First-principles data

* Sn6AgAu2Pd3 in #12: GGA-PBEsol DOS within ~0.4 eV of EF 0.369 states/eV per atom
* Cu2GeSSe2 in #8, Ga incorporated on the Ge sublattice (Ga_{Ge}), substituted fraction x = 1/5: SG4 DOS within ~0.4 eV of EF 0.264 states/eV per atom
* Pt3NaO4 in #223, P incorporated on the O sublattice (P_{O}), substituted fraction x = 1/16: r²SCAN DOS within ~0.4 eV of EF 0.240 states/eV per atom
* Cu2PdY3 in #123, neutral Cu vacancy (V_{Cu}), periodic cell with 24 atoms: r2SCAN+SOC DOS within ~0.4 eV of EF 0.714 states/eV per atom
* GaFe4Sc in #216, Mn incorporated on the Fe sublattice (Mn_{Fe}), substituted fraction x = 1/16: GGA-PBEsol DOS within ~0.4 eV of EF 0.897 states/eV per atom, DOS spin polarization near EF -1.85 %, total magnetic moment per cell 23.77 Bohr magnetons, maximum local spin moment 1.721 Bohr magnetons
* Sn2Ru3Sc in #164, neutral Sn vacancy (V_{Sn}) (site 2 of 3), periodic cell with 36 atoms: r2SCAN-L (remark: doubtful) DOS within ~0.4 eV of EF 0.742 states/eV per atom
* AlPtLa2 in #160, Sn incorporated on the Al sublattice (Sn_{Al}), substituted fraction x = 1/8: vdW-DF3-opt2 DOS within ~0.4 eV of EF 0.775 states/eV per atom
* Pt6Ba2GeAs in #166: GGA-PBEsol DOS within ~0.4 eV of EF 0.411 states/eV per atom
* In5Ga2As2Sb5 in R3m, neutral Sb vacancy (site 3 of 5), 42-atom cell: r²SCAN DOS within ~0.4 eV of EF 0.096 states/eV per atom
* GaRh2YSi in #129: rev-vdW-DF2 DOS within ~0.4 eV of EF 0.576 states/eV per atom
* Zr3CuAl3Ge2 in P-62m: HISS DOS within ~0.4 eV of EF 0.240 states/eV per atom
* Zn4ScCa in #216, Lu incorporated on the Sc sublattice (Lu_{Sc}), substituted fraction x = 1/4: rMS-RPBEl DOS within ~0.4 eV of EF 0.523 states/eV per atom
* Ti2Hf2C3N in #166, neutral Hf vacancy (V_{Hf}), periodic cell with 32 atoms: GGA-PBEsol DOS within ~0.4 eV of EF 0.276 states/eV per atom
* Cu3AsSe4 in #121: r²SCAN DOS within ~0.4 eV of EF 0.341 states/eV per atom
* Al2Cu5Ni in #123: OFR2 DOS within ~0.4 eV of EF 0.377 states/eV per atom
* Sn3InAu4Sr2 in #115, Al incorporated on the In sublattice (Al_{In}), substituted fraction x = 1/4: BEEF-vdW DOS within ~0.4 eV of EF 0.401 states/eV per atom
* IrTa4 in #87, Cu incorporated on the Ir sublattice (Cu_{Ir}), substituted fraction x = 1/5: r²SCAN DOS within ~0.4 eV of EF 0.681 states/eV per atom
* SnPd4Ca2Ge3 in #115, Si incorporated on the Ge sublattice (Si_{Ge}) (4-fold site), substituted fraction x = 1/12: GGA-PBEsol DOS within ~0.4 eV of EF 0.487 states/eV per atom
* PtNi2Ga in I-4m2, neutral Pt-on-Ni antisite (site 2 of 2), 32-atom cell: GGA-PBEsol DOS within ~0.4 eV of EF 1.142 states/eV per atom
* Al7Ba2Ge in #115, Pb incorporated on the Al sublattice (Pb_{Al}) (site 3 of 5), substituted fraction x = 1/28: r2SCAN+rVV10+SOC DOS within ~0.4 eV of EF 0.256 states/eV per atom
* Nb4Ta3CN6 in #156, As incorporated on the N sublattice (As_{N}) (site 1 of 6), As doping level: 4.17%: GAM DOS within ~0.4 eV of EF 0.274 states/eV per atom
* Ni3Co3Fe4 in #6, neutral Ni vacancy (V_{Ni}) (next to 4 Co, 6 Fe and 2 Ni), periodic cell with 40 atoms: MS-PBEl (remark: doubtful: the cells may differ in a second way, such as a distortion that only some of them made, so their differences needn't come from the stated change) DOS within ~0.4 eV of EF 0.779 states/eV per atom, DOS spin polarization near EF -57.01 %, total magnetic moment per cell 72.11 Bohr magnetons, maximum local spin moment 2.777 Bohr magnetons
* Ir2LaGe2 in #129: optB88-vdW DOS within ~0.4 eV of EF 0.530 states/eV per atom
* Al5Rh4Ta in #123, Zn incorporated on the Al sublattice (Zn_{Al}) (site 1 of 3), substituted fraction x = 1/20: GGA-PBEsol DOS within ~0.4 eV of EF 0.293 states/eV per atom